Calculated properties

AlAs (F-43m), constant hydrostatic P = 8 GPa, tension ∥ [100], other σ_ij relaxed, σ and ε referenced to the state under P alone by r2SCAN (remark: not checked against measurements; approximate; only a few wavevectors were tested) → ideal strength (true stress, limited by elastic instability) 23.7 GPa, engineering strain at which the crystal first becomes unstable in tension 20.8 %
BN (P6₃/mmc), layered hexagonal form, shear on (10-10) in [-12-10], remaining stress components zero by r2SCAN+rVV10 (remark: not checked against measurements; approximate; only a few wavevectors were tested) → ideal strength (true stress, limited by elastic instability) 5.89 GPa, engineering shear strain at which the crystal first becomes unstable 1.62 %